According to r2SCAN meta-GGA, Y2Au3Zn4Ga (P-4m2) has a free-carrier plasma frequency of 5.78 eV, a Fermi velocity v<sub>F</sub> (rms) of 7.47 ×10⁵ m/s, an electrical resistivity times electron MFP of 11.3 ×10⁻¹⁶ Ω m², a smallest principal plasma frequency of 4.43 eV, a largest principal value of ω<sub>p</sub> of 6.35 eV and an electrical resistivity times electron mean free path (ρ·λ) for transport along the best axis of 9.45 ×10⁻¹⁶ Ω m².

At the r2SCAN meta-GGA level, TiNbMoAl (P4mm) shows a free-carrier plasma frequency of 2.86 eV, a Fermi velocity v<sub>F</sub> (rms) of 3.75 ×10⁵ m/s, an electrical resistivity times electron MFP of 24.9 ×10⁻¹⁶ Ω m², a smallest principal plasma frequency of 2.58 eV, a largest principal value of ω<sub>p</sub> of 3.00 eV and an electrical resistivity times electron mean free path (ρ·λ) for transport along the best axis of 24.0 ×10⁻¹⁶ Ω m².

At the r2SCAN meta-GGA level, ZrPdCu<sub>2</sub> (Cmcm) shows a free-carrier plasma frequency of 3.55 eV, a Fermi velocity v<sub>F</sub> (rms) of 4.07 ×10⁵ m/s, an electrical resistivity times electron MFP of 17.9 ×10⁻¹⁶ Ω m², a smallest principal plasma frequency of 2.42 eV, a largest principal value of ω<sub>p</sub> of 4.49 eV and an electrical resistivity times electron mean free path (ρ·λ) for transport along the best axis of 12.1 ×10⁻¹⁶ Ω m².

At the r2SCAN meta-GGA level, Ca<sub>5</sub>Pt (C2/m) shows a free-carrier plasma frequency of 2.96 eV, a Fermi velocity v<sub>F</sub> (rms) of 4.26 ×10⁵ m/s, an electrical resistivity times electron MFP of 26.1 ×10⁻¹⁶ Ω m², a smallest principal plasma frequency of 2.54 eV, a largest principal value of ω<sub>p</sub> of 3.35 eV and an electrical resistivity times electron mean free path (ρ·λ) for transport along the best axis of 22.1 ×10⁻¹⁶ Ω m².

At the r2SCAN meta-GGA level, LaAuInGa (F-43m) shows a free-carrier plasma frequency of 5.11 eV, a Fermi velocity v<sub>F</sub> (rms) of 7.20 ×10⁵ m/s and an electrical resistivity times electron MFP of 14.8 ×10⁻¹⁶ Ω m².

At the r2SCAN meta-GGA level, YTiN<sub>2</sub> (R-3m) shows a free-carrier plasma frequency of 5.30 eV, a Fermi velocity v<sub>F</sub> (rms) of 6.24 ×10⁵ m/s, an electrical resistivity times electron MFP of 11.3 ×10⁻¹⁶ Ω m², a smallest principal plasma frequency of 5.12 eV, a largest principal value of ω<sub>p</sub> of 5.64 eV and an electrical resistivity times electron mean free path (ρ·λ) for transport along the best axis of 9.84 ×10⁻¹⁶ Ω m².

At the r2SCAN meta-GGA level, HfZr<sub>2</sub>Pd<sub>4</sub>Sb<sub>4</sub> (Pm) shows a free-carrier plasma frequency of 1.18 eV, a Fermi velocity v<sub>F</sub> (rms) of 2.49 ×10⁵ m/s, an electrical resistivity times electron MFP of 98.7 ×10⁻¹⁶ Ω m², a smallest principal plasma frequency of 0.70 eV, a largest principal value of ω<sub>p</sub> of 1.58 eV and an electrical resistivity times electron mean free path (ρ·λ) for transport along the best axis of 64.9 ×10⁻¹⁶ Ω m².

At the r2SCAN meta-GGA level, In<sub>5</sub>Sn (R32) shows a free-carrier plasma frequency of 8.92 eV, a Fermi velocity v<sub>F</sub> (rms) of 13.1 ×10⁵ m/s, an electrical resistivity times electron MFP of 8.39 ×10⁻¹⁶ Ω m², a smallest principal plasma frequency of 8.18 eV, a largest principal value of ω<sub>p</sub> of 9.27 eV and an electrical resistivity times electron mean free path (ρ·λ) for transport along the best axis of 7.99 ×10⁻¹⁶ Ω m².

According to r2SCAN meta-GGA, V<sub>2</sub>Rh<sub>3</sub>In (P4/mmm) has a free-carrier plasma frequency of 3.84 eV, a Fermi velocity v<sub>F</sub> (rms) of 3.74 ×10⁵ m/s, an electrical resistivity times electron MFP of 13.3 ×10⁻¹⁶ Ω m², a smallest principal plasma frequency of 2.98 eV, a largest principal value of ω<sub>p</sub> of 4.20 eV and an electrical resistivity times electron mean free path (ρ·λ) for transport along the best axis of 11.5 ×10⁻¹⁶ Ω m².

At the r2SCAN meta-GGA level, Ca2Ni2Ge (Fdd2) shows a free-carrier plasma frequency of 2.10 eV, a Fermi velocity v<sub>F</sub> (rms) of 2.92 ×10⁵ m/s, an electrical resistivity times electron MFP of 35.9 ×10⁻¹⁶ Ω m², a smallest principal plasma frequency of 1.27 eV, a largest principal value of ω<sub>p</sub> of 2.73 eV and an electrical resistivity times electron mean free path (ρ·λ) for transport along the best axis of 23.2 ×10⁻¹⁶ Ω m².

At the r2SCAN meta-GGA level, NbCuSi (P4/nmm) shows a free-carrier plasma frequency of 2.45 eV, a Fermi velocity v<sub>F</sub> (rms) of 4.73 ×10⁵ m/s, an electrical resistivity times electron MFP of 41.7 ×10⁻¹⁶ Ω m², a smallest principal plasma frequency of 2.43 eV, a largest principal value of ω<sub>p</sub> of 2.46 eV and an electrical resistivity times electron mean free path (ρ·λ) for transport along the best axis of 41.0 ×10⁻¹⁶ Ω m².

At the r2SCAN meta-GGA level, La<sub>2</sub>Cu<sub>3</sub>Ga<sub>5</sub> (P-4m2) shows a free-carrier plasma frequency of 3.95 eV, a Fermi velocity v<sub>F</sub> (rms) of 5.54 ×10⁵ m/s, an electrical resistivity times electron MFP of 18.7 ×10⁻¹⁶ Ω m², a smallest principal plasma frequency of 3.14 eV, a largest principal value of ω<sub>p</sub> of 4.30 eV and an electrical resistivity times electron mean free path (ρ·λ) for transport along the best axis of 16.0 ×10⁻¹⁶ Ω m².

According to r2SCAN meta-GGA, Hf<sub>4</sub>CN<sub>3</sub> (R-3m) has a free-carrier plasma frequency of 7.22 eV, a Fermi velocity v<sub>F</sub> (rms) of 9.56 ×10⁵ m/s, an electrical resistivity times electron MFP of 9.53 ×10⁻¹⁶ Ω m², a smallest principal plasma frequency of 6.31 eV, a largest principal value of ω<sub>p</sub> of 7.63 eV and an electrical resistivity times electron mean free path (ρ·λ) for transport along the best axis of 8.68 ×10⁻¹⁶ Ω m².

According to r2SCAN meta-GGA, Zr<sub>2</sub>Au<sub>2</sub>Zn<sub>15</sub> (R-3m) has a free-carrier plasma frequency of 3.81 eV, a Fermi velocity v<sub>F</sub> (rms) of 5.78 ×10⁵ m/s, an electrical resistivity times electron MFP of 20.6 ×10⁻¹⁶ Ω m², a smallest principal plasma frequency of 3.71 eV, a largest principal value of ω<sub>p</sub> of 3.86 eV and an electrical resistivity times electron mean free path (ρ·λ) for transport along the best axis of 19.8 ×10⁻¹⁶ Ω m².

According to r2SCAN meta-GGA, CaRuPF (P4/nmm) has a free-carrier plasma frequency of 2.75 eV, a Fermi velocity v<sub>F</sub> (rms) of 4.06 ×10⁵ m/s, an electrical resistivity times electron MFP of 33.1 ×10⁻¹⁶ Ω m², a smallest principal plasma frequency of 0.19 eV, a largest principal value of ω<sub>p</sub> of 3.37 eV and an electrical resistivity times electron mean free path (ρ·λ) for transport along the best axis of 22.2 ×10⁻¹⁶ Ω m².

According to r2SCAN meta-GGA, NbMnB3 (Cmcm) has a free-carrier plasma frequency of 3.85 eV, a Fermi velocity v<sub>F</sub> (rms) of 4.27 ×10⁵ m/s, an electrical resistivity times electron MFP of 15.4 ×10⁻¹⁶ Ω m², a smallest principal plasma frequency of 2.81 eV, a largest principal value of ω<sub>p</sub> of 4.80 eV and an electrical resistivity times electron mean free path (ρ·λ) for transport along the best axis of 9.88 ×10⁻¹⁶ Ω m².

At the r2SCAN meta-GGA level, Ca<sub>4</sub>Y<sub>3</sub>ScSe<sub>8</sub> (R-3m) shows a free-carrier plasma frequency of 3.95 eV, a Fermi velocity v<sub>F</sub> (rms) of 6.05 ×10⁵ m/s, an electrical resistivity times electron MFP of 20.0 ×10⁻¹⁶ Ω m², a smallest principal plasma frequency of 3.16 eV, a largest principal value of ω<sub>p</sub> of 4.29 eV and an electrical resistivity times electron mean free path (ρ·λ) for transport along the best axis of 17.3 ×10⁻¹⁶ Ω m².

At the r2SCAN meta-GGA level, TiNbAlC (P-3m1) shows a free-carrier plasma frequency of 3.23 eV, a Fermi velocity v<sub>F</sub> (rms) of 4.73 ×10⁵ m/s, an electrical resistivity times electron MFP of 23.4 ×10⁻¹⁶ Ω m², a smallest principal plasma frequency of 1.09 eV, a largest principal value of ω<sub>p</sub> of 3.88 eV and an electrical resistivity times electron mean free path (ρ·λ) for transport along the best axis of 16.4 ×10⁻¹⁶ Ω m².

According to r2SCAN meta-GGA, Ba3ScTe2O9 (P-3m1) has a free-carrier plasma frequency of 2.02 eV, a Fermi velocity v<sub>F</sub> (rms) of 4.46 ×10⁵ m/s, an electrical resistivity times electron MFP of 54.5 ×10⁻¹⁶ Ω m², a smallest principal plasma frequency of 1.23 eV, a largest principal value of ω<sub>p</sub> of 2.31 eV and an electrical resistivity times electron mean free path (ρ·λ) for transport along the best axis of 42.2 ×10⁻¹⁶ Ω m².

According to r2SCAN meta-GGA, CaLaMg<sub>2</sub>Co (P4/mmm) has a free-carrier plasma frequency of 3.05 eV, a Fermi velocity v<sub>F</sub> (rms) of 4.24 ×10⁵ m/s, an electrical resistivity times electron MFP of 24.2 ×10⁻¹⁶ Ω m², a smallest principal plasma frequency of 2.27 eV, a largest principal value of ω<sub>p</sub> of 4.18 eV and an electrical resistivity times electron mean free path (ρ·λ) for transport along the best axis of 13.3 ×10⁻¹⁶ Ω m².

According to r2SCAN meta-GGA, ZnNi5Se8 (F-43m) has a free-carrier plasma frequency of 2.30 eV, a Fermi velocity v<sub>F</sub> (rms) of 2.91 ×10⁵ m/s, an electrical resistivity times electron MFP of 29.8 ×10⁻¹⁶ Ω m² and a spin polarisation of the current of 86 %.

At the r2SCAN meta-GGA level, Ca<sub>5</sub>Pd<sub>2</sub>Ga (I4/mcm) shows a free-carrier plasma frequency of 2.13 eV, a Fermi velocity v<sub>F</sub> (rms) of 4.18 ×10⁵ m/s, an electrical resistivity times electron MFP of 48.1 ×10⁻¹⁶ Ω m², a smallest principal plasma frequency of 1.98 eV, a largest principal value of ω<sub>p</sub> of 2.20 eV and an electrical resistivity times electron mean free path (ρ·λ) for transport along the best axis of 45.1 ×10⁻¹⁶ Ω m².

At the r2SCAN meta-GGA level, Cu3Au2Al2 (C2/m) shows a free-carrier plasma frequency of 6.41 eV, a Fermi velocity v<sub>F</sub> (rms) of 9.41 ×10⁵ m/s, an electrical resistivity times electron MFP of 11.8 ×10⁻¹⁶ Ω m², a smallest principal plasma frequency of 5.99 eV, a largest principal value of ω<sub>p</sub> of 6.99 eV and an electrical resistivity times electron mean free path (ρ·λ) for transport along the best axis of 10.4 ×10⁻¹⁶ Ω m².

According to r2SCAN meta-GGA, Y<sub>2</sub>PdGa (P2<sub>1</sub>/m) has a free-carrier plasma frequency of 2.83 eV, a Fermi velocity v<sub>F</sub> (rms) of 3.34 ×10⁵ m/s, an electrical resistivity times electron MFP of 22.2 ×10⁻¹⁶ Ω m², a smallest principal plasma frequency of 2.37 eV, a largest principal value of ω<sub>p</sub> of 3.39 eV and an electrical resistivity times electron mean free path (ρ·λ) for transport along the best axis of 16.6 ×10⁻¹⁶ Ω m².